* (112̄0) Ir₂O₆Y surface (P3̄1m, trigonal), 5.2 Å film: HSE06 hybrid DFT (remark: not the ground state) maximum local spin moment 0.665 μB
* Ag₂Cr₂O₇ (P1̄, triclinic), molybdenum substituting for chromium (Mo_Cr) (site 1 of 2), 1 in 8: r2SCAN meta-GGA average distance from the impurity site to the 4 nearest atoms 1.782 angstrom
* AgTi₃ (P4/nmm, tetragonal): SCAN+rVV10 average DOS within approximately ±0.2 eV of the Fermi level 1.119 states/eV per atom
* rocksalt NSc (Fm3̄m, cubic), rhodium substituting for scandium (Rh_Sc), 1 in 27: DFT (PBEsol) calculated widest band gap in the vicinity of the Fermi level 0.301 eV, calculated energy of the lowest unoccupied state relative to the highest occupied state 0.301 eV [measured: undoped NSc (Fm-3m): band gap 0.9 eV]
* Ni₂S₄Sn (Fd3̄m, cubic): DFT (PBEsol) average DOS within approximately ±0.4 eV of the Fermi level 0.697 states/eV per atom
* GeS₂Se₂Sn (P2₁/m, monoclinic), 2D sheet, 1 layer: rev-vdW-DF2 calculated direct band gap 0.501 eV
* Sn2PtS6 (R-3): TASK m_e* 0.96 mₑ
* (010) AgCs₂S₄V surface (Fddd, orthorhombic), 13.9 Å film: PET-OMAD-S+D3(BJ) (machine-learned potential) surface energy 0.43 J m⁻²
* AlRh₅, film with its surfaces parallel to the (101) planes, about 11 Å thick ({331} on the underlying cubic axes), with Co for the outermost Rh: DFT (PBEsol) average nearest-neighbour interatomic distance 2.512 angstrom, thickness between the outermost atoms 9.289 angstrom, substituent–host nearest-neighbor distance in the film 2.448 angstrom
* (100) Al₄CoIrNi₂ surface (I4mm, tetragonal), 8.0 Å film: r2SCAN meta-GGA vacuum work function 4.97 eV
* (100) AgCu₂Mg surface (I4̄m2, tetragonal), 9.6 Å film: r2SCAN meta-GGA surface energy 1.25 J m⁻²
* RuV₁₁ (C2/m, monoclinic), hafnium substituting for vanadium (Hf_V) (site 3 of 5), 1 in 22: DFT (PBEsol) average DOS within approximately ±0.4 eV of the Fermi level 1.320 states/eV per atom
* (100) Mg₃SSe₂ surface (Immm, orthorhombic), 7.6 Å film: HSE06 hybrid DFT electron affinity 3.34 eV
* IrPtGe2Si2 (C2/m): mBEEF mean atomic volume 16.2 Å³ per atom
* In4GaP2As3 (C2): HISS calculated direct band gap 1.244 eV, hole eff. mass (directional harmonic avg.) 0.165 mₑ
* Pt₂ScZn (I4/mmm, tetragonal), neutral scandium on the platinum site (Sc_Pt), 32-atom cell, from the pure elements: optB88-vdW (remark: doubtful: it includes the strain energy of another functional's geometry) formation enthalpy 1.57 eV
* ScHfTi2Sb2 (I4mm), Mo substituting for Ti, 1 in 10: HISS average DOS within approximately ±0.4 eV of the Fermi level 0.477 states/eV per atom
* Hf₂RhZn (P4/mmm, tetragonal): r2SCAN meta-GGA average DOS within approximately ±0.2 eV of the Fermi level 0.545 states/eV per atom, mean carrier speed at the Fermi energy 4.526 10⁵ m/s
* Na3LiH12Si8O24 (P1): DFT (PBEsol) (remark: doubtful: the cell isn't fully relaxed) longitudinal acoustic velocity (polycrystalline average) 5.974 km/s, polycrystalline shear wave velocity 3.510 km/s, θ_D from elastic constants 526.2 K
* Al₃Sc₄Ti (P4/mmm, tetragonal), lutetium substituting for scandium (Lu_Sc), 1 in 16: DFT (PBEsol) average DOS within approximately ±0.4 eV of the Fermi level 0.782 states/eV per atom, spin polarization P close to the Fermi level 8.40 %, total magnetization of the cell 11.64 μB, maximum local spin moment 1.650 μB
* Bi₂MgN₈Sb₂Zn₃ (P1, triclinic): DFT (PBEsol) mean atomic volume 14.6 Å³ per atom
* (100) CdMg₂Se₂Te surface (Cmc2₁, orthorhombic), 13.0 Å film: HSEsol electron affinity 3.45 eV
* Al₂Co₂Mo₃Pt (Pm, monoclinic), neutral vacant aluminum site (Va_Al) (12-fold site), 32-atom cell: HSE06 hybrid DFT average DOS within approximately ±0.4 eV of the Fermi level 0.393 states/eV per atom, spin polarization P close to the Fermi level 3.82 %, total magnetization of the cell 16.64 μB, maximum local spin moment 2.157 μB
* (001) CrF₆La surface (Fm3̄m, cubic), 4.2 Å film: HSE06 hybrid DFT electron affinity 3.12 eV
* AlBa₂Zn₂ (C2/m, monoclinic), lithium substituting for zinc (Li_Zn) (9-fold site), 1 in 12: HSE06 hybrid DFT (remark: doubtful: it relaxed to a cell whose proportions differ from the given one's by over 8%) average DOS within approximately ±0.4 eV of the Fermi level 0.696 states/eV per atom
* (110) zircon-type CrGdO₄ surface, 7.6 Å film: r2SCAN meta-GGA magnetization M 1.33 μB/atom
* (112̄0) BaLiP surface (P6₃/mmc, hexagonal), 6.7 Å film: HSEsol calculated band gap 0.84 eV
* IrCo (P-3m1), (10-10) surface, 6.9 Å film: DFT (PBEsol) average nearest-neighbour interatomic distance 2.459 angstrom, geometric slab thickness excluding atomic radii 5.141 angstrom, closest atom–atom distance 2.378 angstrom
* Sr2Mg4SnGe3 (P-4m2): r2SCAN meta-GGA average DOS within approximately ±0.4 eV of the Fermi level 0.204 states/eV per atom
* CaNiO3 (I4/mcm), (100) surface, 10.1 Å film: vdW-DF2 magnetization M 0.05 μB/atom
* (110) CsCl-type SeTh surface, 5.1 Å film: r2SCAN+SOC surface energy 0.98 J m⁻²
* Ag₂SbSc (P4/mmm, tetragonal), tantalum substituting for scandium (Ta_Sc), 1 in 8: r2SCAN-L average DOS within approximately ±0.4 eV of the Fermi level 0.345 states/eV per atom